Calculations on CaLa2Ag6 in P6/mmm (-2.4% uniaxial strain parallel to [11-20]) with r²SCAN yield a near-Fermi-level density of states (DOS, window half-width ≈ 0.2 eV) of 0.686 states/eV per atom, a total energy per atom referenced to zero strain of 1.301 meV/atom and a stress along the uniaxial loading direction (positive for tension) of -0.891 GPa. Calculations on Mo4IrRhCu2 in P4/mmm (-1.5% biaxial strain parallel to (001)) with GGA-PBEsol yield a near-Fermi-level density of states (DOS, window half-width ≈ 0.2 eV) of 1.058 states/eV per atom, a total energy per atom referenced to zero strain of 7.521 meV/atom and a ⟨σ_∥⟩ (tension positive) of -6.292 GPa. Calculations on MnFe in Pm-3m with MGGAC yield a near-Fermi-level density of states (DOS, window half-width ≈ 0.2 eV) of 0.772 states/eV per atom, an average electron speed at the Fermi level of 3.829 10⁵ m/s, a spin polarization near E_F of 87.49 % and a maximum local spin moment of 3.094 μ_B. Calculations on Sr2HfBiO6 in P-1 with r²SCAN yield a near-Fermi-level density of states (DOS, window half-width ≈ 0.2 eV) of 0.268 states/eV per atom. With AM05, we obtain for Pd4PtS in C2/m a near-Fermi-level density of states (DOS, window half-width ≈ 0.2 eV) of 0.834 states/eV per atom. With GGA-PBEsol, we obtain for Ge4Si3C in R3m a near-Fermi-level density of states (DOS, window half-width ≈ 0.2 eV) of 0.060 states/eV per atom. Calculations on KNdO2 in R-3m (at the lattice parameters of RbNdO2) with GGA-PBEsol yield a near-Fermi-level density of states (DOS, window half-width ≈ 0.2 eV) of 1.141 states/eV per atom, an average electron speed at the Fermi level of 0.855 10⁵ m/s, a spin polarization near E_F of 100 % and a maximum local spin moment of 2.846 μ_B. With GGA-PBEsol, we obtain for TiNb5NiPt in Pmm2 (-0.75% biaxial strain in the (100) plane) a near-Fermi-level density of states (DOS, window half-width ≈ 0.2 eV) of 0.807 states/eV per atom, a total energy per atom referenced to zero strain of 2.410 meV/atom and a ⟨σ_∥⟩ (tension positive) of -3.254 GPa. With r²SCAN, we obtain for Ti6Ga2P in P-62m a near-Fermi-level density of states (DOS, window half-width ≈ 0.2 eV) of 0.761 states/eV per atom. Calculations on tetragonal CrB with LAK yield a near-Fermi-level density of states (DOS, window half-width ≈ 0.2 eV) of 0.487 states/eV per atom. Calculations on IrAg2Ni in I4/mmm with GGA-PBEsol yield a near-Fermi-level density of states (DOS, window half-width ≈ 0.2 eV) of 1.544 states/eV per atom, an average electron speed at the Fermi level of 2.108 10⁵ m/s, a spin polarization near E_F of -51.94 % and a maximum local spin moment of 0.497 μ_B. With SOGGA, we obtain for InGeSb in R3m a near-Fermi-level density of states (DOS, window half-width ≈ 0.2 eV) of 0.418 states/eV per atom. Calculations on Co7Ag in Fm-3m with PBEsol+SOC yield a near-Fermi-level density of states (DOS, window half-width ≈ 0.2 eV) of 1.334 states/eV per atom, a maximum local spin moment of 1.707 μ_B and a maximum absolute local orbital moment of 0.086 μ_B. Calculations on MnPt2Co3 in C2/m with r²SCAN yield a near-Fermi-level density of states (DOS, window half-width ≈ 0.2 eV) of 0.695 states/eV per atom, a spin polarization near E_F of -54.50 % and a maximum local spin moment of 3.807 μ_B. Calculations on CoCuBi in F-43m with WC yield a near-Fermi-level density of states (DOS, window half-width ≈ 0.2 eV) of 1.052 states/eV per atom, an average electron speed at the Fermi level of 3.565 10⁵ m/s, a spin polarization near E_F of -45.14 % and a maximum local spin moment of 1.155 μ_B. With r2SCAN+D3(BJ), we obtain for Nb2CS2 in R-3m (uniaxial strain ∥ [11-20]: +1.6%, transverse dimensions constant) a near-Fermi-level density of states (DOS, window half-width ≈ 0.2 eV) of 0.315 states/eV per atom, a total energy per atom referenced to zero strain of 3.361 meV/atom and a stress along the uniaxial loading direction (positive for tension) of 4.339 GPa.